Calculated properties

At the PET-OMat-S (machine-learned potential) level, AuAgSb [P4/nmm] shows a formation energy of 0.1 eV per atom.

According to SevenNet-l3i5 (machine-learned potential), Na3SbO3 [I-43m] has a formation energy of -1.6 eV per atom.

At the MACE-MPA-0 (machine-learned potential) level, Ga3P2As [P3m1] shows a formation energy of -0.4 eV per atom.

According to PBE, Zr5Bi3As [P63/mcm] has a formation energy of -0.6 eV per atom.